Computed values

crystal & symmetry & theory & d$_{NN}$(Ge–Te) [angstrom] & d$_{NN}$(Y–Te) [angstrom] & d$_{NN}$(In–Te) [angstrom] \\
\hline
monoclinic GeIn$_2$Te$_4$Y & P2/m & r²SCAN+rVV10 & 3.04 & 3.05 & 3.18 \\